{"compound": "RbZnCO3F", "space_group": "P-6m2", "method": "DFT (r2SCAN)", "volume [A^3/atom]": 13.3}
{"compound": "Ca5Ir3S12 (calcium iridium sulfide)", "space_group": "P-62m", "system": "[1-100] axis strained uniaxially by +0.8%", "method": "hybrid DFT (HSE06)", "volume [A^3/atom]": 20.1}
{"compound": "intermetallic Ti4NbGa3", "space_group": "I4/mmm", "method": "DFT (LDA)", "DOS within ~0.2 eV of EF [states/eV per atom]": 0.461}
{"compound": "Si3C4", "space_group": "C2/m", "method": "rMS-RPBEl", "remark": "doubtful: it includes the strain energy of another functional's geometry", "formation enthalpy [eV atom⁻¹]": 0.14}
{"compound": "C7BrF4N", "space_group": "Pna21", "system": "external pressure of 3 GPa", "method": "r²SCAN+D3(BJ)", "computed Eg^dir [eV]": 3.165}
{"compound": "In2Ga3P4Sb", "space_group": "Cm", "method": "PET-MAD-S 1.6 (machine-learned potential)", "remark": "without LO-TO splitting", "ω_max(Γ) [1/cm]": 358}
{"compound": "Hf4O (hafnium oxide)", "space_group": "Pm-3m", "method": "DFT (LDA)", "remark": "doubtful: it includes the strain energy of another functional's geometry", "formation enthalpy [eV atom⁻¹]": -1.22}
{"compound": "Mn3Si", "space_group": "P63/mmc", "system": "on the lattice of Mn3Ge", "method": "PBEsol+DMFT", "max. long-lived d moment (PM state) [μ_B]": 1.482, "largest instantaneous d-shell moment m_inst [μ_B]": 2.412, "quasi-particle mass in units of the bare band mass": 3.336}